Formula, System, Method, Remark, "First (lowest) phonon-scattering resonance frequency, from phase shifts, whether sharp or broad [THz]"
diamond cubic elemental silicon, "substitutional Ca dopant (CaSi), charge state +1, 1 unpaired electron, off-center Ca", r2SCAN + T-matrix, "not checked against measurements; leaves out scattering by the defect's spin or reorientation; rough, as its spin state depends on the k-points; rough, as an atom is too loosely held to be harmonic; its structure depends on the supercell's size", 0.94